When orthorhombic K₄Au₂BiAs (#38) is calculated with r2SCAN+rVV10, the electron density of states mass is 0.45 m_e, the effective density of conduction states at 300 K is 7.6e+18 per cm³, the distance to the next conduction band is 0.32 eV, the hole mass is 1.9 m_e, the hole density of states mass is 2.1 m_e and the effective density of valence states at 300 K is 7.8e+19 per cm³.

We ran r2SCAN+rVV10 on Cs2TbHoS4 (P-3m1) and found that its electron density of states mass is 1.2 m_e, its effective density of conduction states at 300 K is 3.1e+19 per cm³, its distance to the next conduction band is 0.34 eV, its hole mass is 1.3 m_e, its hole density of states mass is 3.7 m_e and its effective density of valence states at 300 K is 1.8e+20 per cm³.

When monoclinic Nd₅As₄O₁₂Cl₃ (#13) is calculated with r2SCAN, the electron density of states mass is 3.0 m_e, the effective density of conduction states at 300 K is 1.3e+20 per cm³, the distance to the next conduction band is 0.00 eV, the hole mass is 3.8 m_e, the hole density of states mass is 5.4 m_e and the effective density of valence states at 300 K is 3.1e+20 per cm³.

When RbBaScSi3O9 (P21/c) is calculated with r2SCAN, the electron density of states mass is 0.53 m_e, the effective density of conduction states at 300 K is 9.7e+18 per cm³, the distance to the next conduction band is 0.34 eV, the hole mass is 13 m_e, the hole density of states mass is 18 m_e and the effective density of valence states at 300 K is 1.9e+21 per cm³.